Simulation summary

crystal  case  theory  remark  result
neutral N atom interacting with a neutral Ne atom in vacuum  most stable electronic state found within the spin-unrestricted approach  scalar-relativistic LDA  unlike r2SCAN's  net number of unpaired spins (1.5 Å apart) 1
neutral Sr atom interacting with a neutral Tc atom in vacuum  most stable electronic state found within the spin-unrestricted approach  scalar-relativistic Hartree-Fock  unlike r2SCAN's  net number of unpaired spins (0.35 Å apart) 3; net number of unpaired spins (1.8 Å apart) 3; net number of unpaired spins (2.4 Å apart) 5
neutral Al atom interacting with a neutral Rb atom in vacuum  most stable electronic state found within the spin-unrestricted approach  scalar-relativistic MP2  unlike r2SCAN's  net number of unpaired spins (0.25 Å apart) 0.00; net number of unpaired spins (0.4 Å apart) 0.00; net number of unpaired spins (0.7 Å apart) 2; net number of unpaired spins (0.8 Å apart) 2
neutral Cu atom interacting with a neutral Rb atom in vacuum  most stable electronic state found within the spin-unrestricted approach  scalar-relativistic r²SCAN  -  net number of unpaired spins (2 Å apart) 0.00; net number of unpaired spins (2.2 Å apart) 0.00; net number of unpaired spins (2.4 Å apart) 0.00
neutral Kr atom interacting with a neutral Rh atom in vacuum  most stable electronic state found within the spin-unrestricted approach  scalar-relativistic Hartree-Fock  unlike r2SCAN's  net number of unpaired spins (0.35 Å apart) 3; net number of unpaired spins (2.2 Å apart) 3; net number of unpaired spins (2.4 Å apart) 3
neutral Ca atom interacting with a neutral Sn atom in vacuum  most stable electronic state found within the spin-unrestricted approach  scalar-relativistic r²SCAN  -  net number of unpaired spins (1.3 Å apart) 0.00; net number of unpaired spins (1.4 Å apart) 0.00; net number of unpaired spins (1.5 Å apart) 0.00; net number of unpaired spins (1.6 Å apart) 0.00; net number of unpaired spins (1.8 Å apart) 0.00; net number of unpaired spins (2 Å apart) 2
neutral Ga atom interacting with a neutral Cd atom in vacuum  most stable electronic state found within the spin-unrestricted approach  scalar-relativistic r²SCAN  -  net number of unpaired spins (1.3 Å apart) 3; net number of unpaired spins (1.4 Å apart) 3; net number of unpaired spins (1.5 Å apart) 1; net number of unpaired spins (1.6 Å apart) 1; net number of unpaired spins (1.8 Å apart) 1; net number of unpaired spins (2 Å apart) 1
neutral Y atom interacting with a neutral Re atom in vacuum  most stable electronic state found within the spin-unrestricted approach  scalar-relativistic MP2  unlike r2SCAN's  net number of unpaired spins (1.8 Å apart) 0.00; net number of unpaired spins (2.2 Å apart) 0.00
neutral Be atom interacting with a neutral N atom in vacuum  most stable electronic state found within the spin-unrestricted approach  scalar-relativistic r²SCAN  spin-contaminated, so the true ground state's may differ  net number of unpaired spins (1.3 Å apart) 1
neutral Zn atom interacting with a neutral Ta atom in vacuum  most stable electronic state found within the spin-unrestricted approach  scalar-relativistic LDA  unlike r2SCAN's  net number of unpaired spins (0.9 Å apart) 3; net number of unpaired spins (2.2 Å apart) 3; net number of unpaired spins (2.4 Å apart) 3; net number of unpaired spins (2.6 Å apart) 3
neutral S atom interacting with a neutral Ir atom in vacuum  most stable electronic state found within the spin-unrestricted approach  scalar-relativistic r²SCAN  -  net number of unpaired spins (0.3 Å apart) 1; net number of unpaired spins (0.35 Å apart) 1; net number of unpaired spins (0.4 Å apart) 1; net number of unpaired spins (0.45 Å apart) 1; net number of unpaired spins (0.5 Å apart) 1; net number of unpaired spins (0.6 Å apart) 1
neutral K atom interacting with a neutral Ca atom in vacuum  most stable electronic state found within the spin-unrestricted approach  scalar-relativistic r²SCAN  -  net number of unpaired spins (2 Å apart) 1; net number of unpaired spins (2.2 Å apart) 1; net number of unpaired spins (2.4 Å apart) 1; net number of unpaired spins (2.6 Å apart) 1; net number of unpaired spins (2.8 Å apart) 1; net number of unpaired spins (3 Å apart) 1
neutral P atom interacting with a neutral Rb atom in vacuum  most stable electronic state found within the spin-unrestricted approach  scalar-relativistic LDA  unlike r2SCAN's  net number of unpaired spins (0.5 Å apart) 2; net number of unpaired spins (0.6 Å apart) 0.00; net number of unpaired spins (2.2 Å apart) 0.00
neutral Na atom interacting with a neutral Os atom in vacuum  most stable electronic state found within the spin-unrestricted approach  scalar-relativistic r²SCAN  -  net number of unpaired spins (2 Å apart) 3; net number of unpaired spins (2.2 Å apart) 3; net number of unpaired spins (2.4 Å apart) 3
neutral P atom interacting with a neutral Fe atom in vacuum  most stable electronic state found within the spin-unrestricted approach  scalar-relativistic r²SCAN  -  net number of unpaired spins (1.1 Å apart) 1; net number of unpaired spins (1.2 Å apart) 3; net number of unpaired spins (1.3 Å apart) 1; net number of unpaired spins (1.4 Å apart) 1; net number of unpaired spins (1.5 Å apart) 1; net number of unpaired spins (1.6 Å apart) 1
neutral As atom interacting with a neutral Ru atom in vacuum  most stable electronic state found within the spin-unrestricted approach  scalar-relativistic r²SCAN  -  net number of unpaired spins (1.4 Å apart) 1; net number of unpaired spins (1.5 Å apart) 1; net number of unpaired spins (1.6 Å apart) 1; net number of unpaired spins (1.8 Å apart) 1; net number of unpaired spins (2 Å apart) 3
neutral F atom interacting with a neutral Mg atom in vacuum  most stable electronic state found within the spin-unrestricted approach  scalar-relativistic r²SCAN  -  net number of unpaired spins (1.5 Å apart) 1
neutral Sb atom interacting with a neutral Xe atom in vacuum  most stable electronic state found within the spin-unrestricted approach  scalar-relativistic r²SCAN  -  net number of unpaired spins (0.35 Å apart) 3; net number of unpaired spins (0.4 Å apart) 3; net number of unpaired spins (0.45 Å apart) 1; net number of unpaired spins (0.5 Å apart) 1; net number of unpaired spins (0.6 Å apart) 3; net number of unpaired spins (0.7 Å apart) 1
neutral Mo atom interacting with a neutral Ba atom in vacuum  most stable electronic state found within the spin-unrestricted approach  scalar-relativistic r²SCAN  -  net number of unpaired spins (0.35 Å apart) 2; net number of unpaired spins (0.4 Å apart) 2; net number of unpaired spins (0.45 Å apart) 2; net number of unpaired spins (0.5 Å apart) 2; net number of unpaired spins (0.6 Å apart) 2; net number of unpaired spins (0.7 Å apart) 4
an isolated pair of neutral K and I atoms  lowest electronic state found, spin-unrestricted  scalar-relativistic Hartree-Fock  unlike r2SCAN's  net number of unpaired spins (0.35 Å apart) 2
an isolated pair of neutral Cd and Ir atoms  lowest electronic state found, spin-unrestricted  scalar-relativistic ωB97M-V  unlike r2SCAN's  net number of unpaired spins (0.45 Å apart) 3; net number of unpaired spins (2.2 Å apart) 1
an isolated pair of neutral Ca and Re atoms  lowest electronic state found, spin-unrestricted  scalar-relativistic r²SCAN  spin-contaminated, so the true ground state's may differ  net number of unpaired spins (2.2 Å apart) 3; net number of unpaired spins (2.4 Å apart) 3
neutral W atom interacting with a neutral Tl atom in vacuum  most stable electronic state found within the spin-unrestricted approach  scalar-relativistic r²SCAN  -  net number of unpaired spins (1.1 Å apart) 3; net number of unpaired spins (1.2 Å apart) 3; net number of unpaired spins (1.3 Å apart) 3; net number of unpaired spins (1.4 Å apart) 3; net number of unpaired spins (2 Å apart) 5; net number of unpaired spins (2.4 Å apart) 5
neutral Rb atom interacting with a neutral Tl atom in vacuum  most stable electronic state found within the spin-unrestricted approach  scalar-relativistic r²SCAN  -  net number of unpaired spins (0.8 Å apart) 2; net number of unpaired spins (0.9 Å apart) 2; net number of unpaired spins (1 Å apart) 2; net number of unpaired spins (1.1 Å apart) 2; net number of unpaired spins (1.2 Å apart) 2; net number of unpaired spins (1.3 Å apart) 2